DFT results

| crystal | space group | system | theory | remark | result |
|---|---|---|---|---|---|
| AuCu3 | Pmmm, no. 47 | - | r2SCAN | - | density of states within about 0.2 eV of the Fermi level 0.280 states/eV per atom; mean Fermi velocity 9.943 10⁵ m/s |
| MoCuAl4 (101) | P4/mmm, no. 123 | 6.7 Å film | vdW-DF3-opt1 | doubtful: the cells may differ in a second way, such as a distortion that only some of them made, so their differences needn't come from the stated change | density of states within about 0.2 eV of the Fermi level 0.534 states/eV per atom |
| KSrRhH6 | F-43m | (110) surface, 8.1 Å film | rev-vdW-DF2 | - | theoretical smallest direct gap 2.800 eV |
| ScInS2 | R-3m | (11-20) surface, 3.7 Å film | PBEsol | - | electron affinity 3.5 eV |
| ZrTa2NbN4 (110) | P4mm, no. 99 | 4.4 Å film | HSE06 | doubtful: it includes the strain energy of another functional's geometry | surface energy 1.4 J/m2 |
| NaCl-type cerium monoantimonide | - | Pb_{Sb}, 1 in 16 | PET-OMat-S (machine-learned potential) | - | substitution energy 1.5 eV |
| L12 Ni3Ge | - | Mo_{Ge}, 25% Mo | LDA | - | density of states within about 0.4 eV of the Fermi level 0.701 states/eV per atom |
| LaCuO3 (001) | P2_1/c, no. 14 | 12.5 Å film | r2SCAN | - | ionization energy 5.0 eV |
| NiCu3 (110) | P4/mmm, no. 123 | 7.1 Å film | HISS | - | density of states within about 0.2 eV of the Fermi level 0.294 states/eV per atom |
| ScIn3Si4O14 | R-3m, no. 166 | - | r2SCAN | - | mean electron effective mass 0.36 m_e |
| Be2SnSiP4 | I-4, no. 82 | Cu_{Be} (site 1 of 2), 1 in 10 | HSE06 | - | theoretical gap between filled and empty levels 0.000 eV |
| Ba2Zr3O8 | C2/m | neutral Ba vacancy, 26-atom cell, from the pure elements | r2SCAN | - | formation energy 10.1 eV |